Calculated properties

| Compound | Space group | Method | V/N [Å^3/atom] |
|---|---|---|---|
| Zr3Co5B2 | P4/mbm | DFT-r2SCAN | 12.5 |